First-principles data

Cl2MnNa4Te2 [I4/mmm] by SevenNet-l3i5 (machine-learned potential) (remark: not the ground state) => lowest optical phonon at the zone centre (negative if imaginary) -38.07 cm⁻¹
BrClOV [Imm2] by PBE+D3(BJ) => net magnetic moment 0.25 μB per atom
CuAl5 [Pmmn] by r²SCAN => lattice constant a 2.836 Å, lattice constant b 13.78 Å, lattice constant c 4.643 Å, density 3.632 g/cm³, mean distance to the nearest neighbour 2.683 Å, shortest distance from Cu to its first shell of neighbours 2.660 Å
NbTe4W, freestanding sheet, +0.75% in-plane uniaxial strain perpendicular to the shortest lattice vector by PW91 => calculated band gap 0.00 eV
ordered Mo0.375W0.625N [C2/m], uniaxial [001] strain of -2.4% by PBE => lattice constant a 9.964 Å, lattice constant b 5.750 Å, lattice constant c 5.628 Å, density 13.59 g/cm³, mean distance to the nearest neighbour 2.169 Å, shortest distance from N to its first shell of neighbours 2.162 Å
NbSe8W3 [Imm2] by GFN1-xTB (tight binding) => lowest optical phonon at the zone centre (negative if imaginary) 20.57 cm⁻¹
GeSb2Te4 [I-4m2] by PBEsol => volume 30.7 Å³ per atom
HfNbC2 [P4/mmm], +1.5% biaxial strain in the (001) plane by PBE => lowest optical phonon at the zone centre (negative if imaginary) 179.4 cm⁻¹
Bi3Li2NaS6 [C2/m], biaxial ε∥ = +1.5%, (010) plane by r²SCAN (remark: without LO-TO splitting) => highest zone-center phonon frequency 259 cm⁻¹
O6ScY3 [R3] by PBEsol => formation energy -3.64 eV per atom
GeO3Sn [Pm-3m], in the GeTiO3 lattice by SevenNet-l3i5 (machine-learned potential) => longitudinal speed of sound in a polycrystal 8.113 km/s, transverse speed of sound in a polycrystal 3.677 km/s, elastic Debye temperature 543.9 K
L12 Ni3Pd by PBEsol => mean distance to the nearest neighbour 2.536 Å, lattice constant a 3.586 Å, mean distance from the Ni site to its 12 nearest neighbours 2.536 Å